ordered K$_{0.25}$Na$_{0.75}$Br (Pm$\bar{3}$m, cubic) was studied in LDA, where its enthalpy of mixing ΔH$_{mix}$ from the Fm$\bar{3}$m end members NaBr and KBr equals 33.80 meV atom⁻¹.